La₂Cr₄SiGe₃C₂ [I4mm] / LDA+SOC (remark: doubtful: it includes the strain energy of another functional's geometry) / ΔH_mix relative to LaCr₂Si₂C (P4/mmm) and LaCr₂Ge₂C (P4/mmm): 12.86 meV/atom